At the revTPSS level, ordered TiHg0.5Cd0.5 (Fm-3m) (remark: doubtful: it includes the strain energy of another functional's geometry) shows a ΔEf of -0.01 eV per atom.

At the PBE level, ordered Ge0.875Sn0.125 (P3m1) shows a ΔEf of 0.04 eV per atom.

At the SCAN level, PbHgSTe (R3m) (remark: doubtful: it includes the strain energy of another functional's geometry) shows a ΔEf of -0.14 eV per atom.

According to r²SCAN, CaCdBe6S8 (P-42m) has a ΔEf of -1.11 eV per atom.

At the rSCAN level, InAgSn2O6 (I-42m) (remark: doubtful: it includes the strain energy of another functional's geometry) shows a ΔEf of -1.47 eV per atom.

According to PBEsol, AgCd2GaS4 (Pmn2_1) has a ΔEf of -0.57 eV per atom.

At the PET-OMAD-S (machine-learned potential) level, Na3BrI2 (P4/mmm) shows a ΔEf of -1.33 eV per atom.

At the PBE level, Mn3ZnN (Pm-3m) (remark: not the ground state) shows a ΔEf of -0.23 eV per atom.

At the PBEsol level, TiWSi (P3m1) shows a ΔEf of 0.01 eV per atom.

According to PET-OMAD-S+D3(BJ) (machine-learned potential), NaLiS (P63/mmc) has a ΔEf of -1.31 eV per atom.

According to r²SCAN, Sr2InNbO6 (P4/mmm) has a ΔEf of -2.80 eV per atom.

At the PBE level, NaVP2S7 (C2) shows a ΔEf of -0.53 eV per atom.

At the MACE-MPA-0 (machine-learned potential) level, CdSTe4 (Pmn2_1) shows a ΔEf of -0.02 eV per atom.

At the PBE level, InAl2F9 (P4/mmm) shows a ΔEf of -3.07 eV per atom.

At the r²SCAN level, Nb5C2Ge2Sn (R3m) shows a ΔEf of 0.20 eV per atom.

At the SCAN level, Pd4Al3Ge (R3) (remark: doubtful: it includes the strain energy of another functional's geometry) shows a ΔEf of -0.92 eV per atom.

At the MACE-MPA-0 (machine-learned potential) level, B6N5As (R32) (remark: doubtful: it includes the strain energy of another functional's geometry) shows a ΔEf of -0.67 eV per atom.

At the PBE level, MgCuOS (Pmmm) shows a ΔEf of -0.76 eV per atom.

At the SevenNet-0 (machine-learned potential) level, BaSrNF (R3m) shows a ΔEf of -1.81 eV per atom.

At the LDA level, ordered Mo0.5W0.5SSe (P-6m2) (remark: doubtful: it includes the strain energy of another functional's geometry) shows a ΔEf of -0.86 eV per atom.

At the PBE+D3 level, Be2Zn3S3Se2 (R3m) (remark: doubtful: it includes the strain energy of another functional's geometry) shows a ΔEf of -0.82 eV per atom.

At the WC level, RuWO5 (Amm2) (remark: doubtful: it includes the strain energy of another functional's geometry) shows a ΔEf of -1.64 eV per atom.

According to r²SCAN, Fe7Co (P2/m) (remark: doubtful: it includes the strain energy of another functional's geometry) has a ΔEf of -0.03 eV per atom.

According to PBE+rVV10L, FeCo3Ni3Ge (P4mm) (remark: doubtful: it includes the strain energy of another functional's geometry) has a ΔEf of -0.10 eV per atom.